compound & symmetry & theory & electron effective mass m* [m0] \\
\hline
CsLi$_{2}$P & Pmmn & DFT (PBEsol) & 0.28 \\
Ba3Be3AsP2H3 & R3 & DFT (PBEsol) & 1.55 \\